First-principles data

[B3LYP-D4/C-PCM with no outer waters] [MoO2F3(OH)]²⁻ in aqueous solution, S = 0 state in a distorted octahedral environment: O–H bond length for the most positively charged H = 0.970 Å, ZPE = 63.7 kJ mol⁻¹, number of atoms directly bonded to the molybdenum atom = 6
[HSE06 on r2SCAN geometries] In-Ga-Zn oxide (amorphous, 5:1:3 metal atomic ratio), In atom (bonded to 6 O; 3.72 Å from the defect) at an O vacancy (charge 0; the missing O was bonded to 2 In, 1 Ga and 1 Zn; nearest metals In at 1.6 Å, In at 2.0 Å, Zn at 2.5 Å, Ga at 2.8 Å and Zn at 3.6 Å) (remark: such values missed their lab check, which had only other elements; a learned potential made the glass): ¹¹⁵In nuclear quadrupole coupling constant (C_Q) = 195 MHz